We ran r²SCAN on an O atom (neighbours Ga at 1.85 Å (which has 4 O), Zn at 1.89 Å (3 O), Zn at 1.98 Å (4 O); 3.93 Å from the defect) at an O vacancy (charge +2; the missing O was bonded to 2 Ga and 1 Zn; nearest metals Zn at 1.8 Å, Ga at 2.2 Å, Ga at 2.3 Å, Zn at 2.9 Å and Zn at 3.4 Å) in InGaZnO4 (amorphous) (remark: not checked against measurements; a learned potential made the glass; without the cell's charged background, about 0.2 eV higher per unit of positive charge; with the core hole its sign may differ) and found that its initial-state O 1s binding-energy shift (relative to its element's mean in the defect-free film) is 0.37 eV and its initial-state O 1s binding-energy shift (relative to the same atom without the defect) is 0.93 eV.